Computed values

Crystal & Symmetry & Case & Functional & Remark & Result \\
\hline
tetragonal ScHfZn2 & P4/mmm & neutral Zn on the Hf site, supercell of 32 atoms & DFT-HSE06 & - & density of states within about 0.4 eV of the Fermi level 0.496 states/eV per atom \\
ilmenite-type ZnGeO3 & R-3 & Cu substituting for Zn, 1 in 8 & AM05 & doubtful: it includes the strain energy of another functional's geometry & substitution energy 2.68 eV \\
Hf5Se4 & I4/m & I substituting for Se, 1 in 12 & DFT-HSE06 & - & density of states within about 0.4 eV of the Fermi level 0.325 states/eV per atom \\
orthorhombic Rh4Pd & Immm & (001) face, 20.2 Å thin film & r²SCAN+D3(BJ) & - & work function 4.73 eV \\
FrNbF6 & R-3 & (11-20) surface, 4.1 Å film & TM & - & electron affinity 3.60 eV \\
orthorhombic Ta4GaTe2Se2S4 & Imm2 & - & PET-MAD-S 1.6 (machine-learned potential) & - & shear modulus (Hill average) 17.52 GPa; Young's modulus (Hill average) 47.73 GPa; highest zone-centre vibration of the computed cell 365.6 cm⁻¹; Poisson's ratio (Hill average) 0.362; longitudinal speed of sound in a polycrystal 3.316 km/s; transverse speed of sound in a polycrystal 1.540 km/s \\
monoclinic Sc4Al3N7 & Cm & neutral Al vacancy (site 3 of 3), supercell of 42 atoms & optB88-vdW & doubtful: the moment doesn't fit the electron count, so bands are partly filled on this k-mesh & calculated widest gap near the Fermi level 0.681 eV; calculated gap between filled and empty levels 0.000 eV \\
tetragonal Ti3Mo2Co & P4/mmm & - & EAM (force field) & - & elastic constant C44 91.20 GPa; Poisson's ratio (Hill average) 0.308; longitudinal speed of sound in a polycrystal 5.957 km/s; transverse speed of sound in a polycrystal 3.135 km/s; elastic Debye temperature 415.6 K \\
orthorhombic ZrTiN & Pmmn & - & MS-B86bl & - & density of states within about 0.4 eV of the Fermi level 0.682 states/eV per atom \\
orthorhombic Fe3Pt4In & Pmmm & - & DFT (LDA) & - & density of states within about 0.4 eV of the Fermi level 0.848 states/eV per atom; spin polarisation near the Fermi level -50.22 %; largest spin moment on one atom 2.897 μB \\
monoclinic Sc5CO5 & C2/m & neutral Sc interstitial, 33-atom cell, chemical potentials of the pure elements & DFT-HSE06 & doubtful: it includes the strain energy of another functional's geometry & formation energy -0.09 eV \\
tetragonal ScRhCuSi2 & I-4m2 & (100) face, 5.7 Å thin film & SOGGA & doubtful: it includes the strain energy of another functional's geometry & surface energy 2.08 J/m² \\
orthorhombic NbCo5 & Cmmm & - & DFT-PBEsol & - & net magnetic moment 0.78 μB per atom \\
trigonal Mn2AlO6 & P-31m & (10-10) face, 4.1 Å thin film & DFT-r2SCAN & - & work function 6.04 eV \\
triclinic NiTeBr & P-1 & - & r²SCAN-L & - & density of states within about 0.4 eV of the Fermi level 0.837 states/eV per atom \\
MgHg2SSe2 & P1 & - & DFT-PBEsol & - & volume 26.7 Å³ per atom \\
MnFe3PdNi & Pm & Au substituting for Pd, 1 in 6 & DFT-r2SCAN & - & lattice constant a 4.627 Å; lattice constant b 2.635 Å; lattice constant c 6.360 Å; mean distance from the doped site to its 12 nearest neighbours 2.672 Å; change in volume per atom 0.512 % \\
tetragonal La5In2As & I4/mcm & neutral As on the In site, 32-atom cell, chemical potentials of the pure elements & DFT-HSE06 & doubtful: it includes the strain energy of another functional's geometry & formation energy -1.55 eV \\
Pb2HgO2Cl2 & C2/m & (110) surface, 7.3 Å film & DFT (LDA) & doubtful: it includes the strain energy of another functional's geometry & surface energy 0.59 J/m² \\
trigonal Sr2MgH6 & P-3m1 & - & DFT (LDA) & - & onset of strong absorption (10 per μm) 3.352 eV; reflectance at 589 nm 17.88 %; refractive index at 589 nm 2.465; extinction coefficient at 589 nm 0.000; refractive index at 193 nm 1.637; extinction coefficient at 193 nm 1.637 \\
BaSrZnAs2 & Cmc21 & Ga substituting for Zn, 1 in 6 & DFT-r2SCAN & - & lattice constant a 4.461 Å; lattice constant b 17.13 Å; lattice constant c 7.603 Å; mean distance from the doped site to its 4 nearest neighbours 2.666 Å; change in volume per atom 0.578 % \\
orthorhombic CoNiInSb & Pmma & neutral Co on the Sb site, supercell of 32 atoms & PBEsol+DMFT & - & largest lasting moment of a d shell in the paramagnet 1.792 μB; largest instantaneous moment of a d shell 1.962 μB \\
rhombohedral ZnGa4As4S & R3m & - & DFT-HSE06 & - & volume 22.4 Å³ per atom \\
LaInAl & P-6m2 & neutral Al-on-In antisite, 36-atom cell, from the pure elements & DFT-r2SCAN & doubtful: it includes the strain energy of another functional's geometry & formation energy 0.14 eV \\